rhombohedral LiIrO2 (R-3m, #166) by r2SCAN => lowest ω_opt(Γ) (< 0 if imaginary) 13.13 cm-1, one-third of the trace of the high-frequency dielectric tensor 5.854, polarization-averaged long-wavelength refractive index 2.420, refractive index difference ne − no -0.693
rhombohedral CuGaSi2O6 (R32, #155) by r2SCAN => E_form -2.0 eV atom⁻¹
InBPAs (Pmm2) by PET-OMat-S (machine-learned potential) => polycrystalline shear modulus in the Voigt-Reuss-Hill approximation 25.27 GPa, E_Hill 68.67 GPa, Hill-averaged Poisson ratio 0.358, HV (empirical estimate) 3.816 GPa, polycrystalline longitudinal sound velocity 4.797 km/s, transverse acoustic velocity vT in polycrystalline form 2.253 km/s
tetragonal Nb3Pt4 (I4/mmm, #139) by r2SCAN => lowest ω_opt(Γ) (< 0 if imaginary) 61.13 cm-1
tetragonal In2CdF4 (I4/mmm, #139) by LDA => average volume per atom 16 A^3/atom
orthorhombic Nb3MoRu2 (Cmmm, #65), +0.75% biaxial strain in the (001) plane by PET-MAD-S 1.6 (machine-learned potential) => average volume per atom 16 A^3/atom
tetragonal Mg2YRu2 (I4/mmm, #139) by SevenNet-0 (machine-learned potential) => bulk modulus B 94 GPa
LaNiSiN (P4/nmm) by SevenNet-l3i5 (machine-learned potential) => elastic constant C44 39.47 GPa, Hill-averaged Poisson ratio 0.362, polycrystalline longitudinal sound velocity 5.484 km/s, transverse acoustic velocity vT in polycrystalline form 2.548 km/s, θD from elastic constants 342.3 K